First-principles data

We ran HSE06 + transition-state theory with r2SCAN prefactors on O vacancy in a-InGaZnO₄ (mean value over samples) (remark: a learned potential made the glass; not checked against measurements) and found that its log10 of the defect diffusion coefficient in cm²/s for charge state +2 at 100 °C is -19.9, its log10 of the defect diffusion coefficient in cm²/s for charge state +2 at 200 °C is -16.0, its log10 of the defect diffusion coefficient in cm²/s for charge state +2 at 300 °C is -13.4 and its log10 of the defect diffusion coefficient in cm²/s for charge state +2 at 400 °C is -11.6.